Ir on Ba's site in rhombohedral BaTiO3 (R3m) was studied in HSE, where its Ir–O nearest-neighbour bond length for charge +5 equals 1.66 angstrom, its distance of the Ir atom from the lattice site, charge +5 equals 1.00 angstrom, its Ir–O nearest-neighbour bond length for charge +4 equals 1.71 angstrom, its distance of the Ir atom from the lattice site, charge +4 equals 0.96 angstrom, its Ir–O nearest-neighbour bond length for charge +3 equals 1.92 angstrom and its distance of the Ir atom from the lattice site, charge +3 equals 1.14 angstrom.